{"compound": "HgMg4Se5", "space_group": "I-4m2", "system": "pair: Hg Mg", "method": "PET-MAD, in a cluster expansion on structures that the potential relaxed and DFT didn't", "antisite concentration at 1000 K from a cluster expansion fitted to a machine-learned potential [%]": 80, "E_ord (MLIP-CE) [meV per atom]": 0.0}
{"compound": "Al4C2SeS", "space_group": "I-4", "system": "pair: S Se", "method": "PET-MAD, in a cluster expansion on structures that the potential relaxed and DFT didn't", "antisite concentration at 1000 K from a cluster expansion fitted to a machine-learned potential [%]": 50, "E_ord (MLIP-CE) [meV per atom]": -2}